crystal	symmetry	system	method	remark	result
SeO2	Pbca, No. 61	-	r²SCAN+rVV10	-	theoretical least direct gap 2.54 eV
ZrMn3SnB	P6/mmm	-	DFT (r2SCAN)	-	volume 14.6 Å³ per atom
TiHfC2	P4/mmm, No. 123	-	DFT (r2SCAN)	-	net magnetic moment 0.00 μB per atom
Sr4TiGeV2O12	P4/mmm, No. 123	-	r²SCAN+U	-	density 5.51 g/cm³; energy above competing phases 33 meV/atom
Zr4BN	P-4m2, No. 115	-	DFT (r2SCAN)	-	formation energy -0.86 eV per atom
CaP2O6N2H6	P-3	scheme: MBD-FI, parts: layers	HSE06+MBD-FI (on r²SCAN+rVV10's structures)	-	exfoliation energy in HSE06+MBD-FI 110.3 meV/Å²
CaSrSi	P4/nmm, No. 129	-	r²SCAN+rVV10	-	density 2.79 g/cm³; energy above competing phases 55 meV/atom; cohesive energy 3.50 eV/atom
ScCoGe	P-62m	-	DFT (r2SCAN)	the magnetic order is undecided	largest atomic moment 1.51 μB; magnetisation 0.09 T; size of the spin polarisation at Fermi level 1 %; lead of parallel spins over the best other order -35 meV per magnetic atom
ZnRh2CaP	P4/nmm, No. 129	-	DFT (r2SCAN)	-	volume 16.4 Å³ per atom
Sn2InNi	Cmce, No. 64	-	DFT (r2SCAN)	-	volume 20.9 Å³ per atom
SnTi8O	C2221, No. 20	-	DFT (r2SCAN)	-	bulk modulus 121 GPa
Sc3Ge6SbTe12	P-1	-	r²SCAN+rVV10	-	volume 29.0 Å³ per atom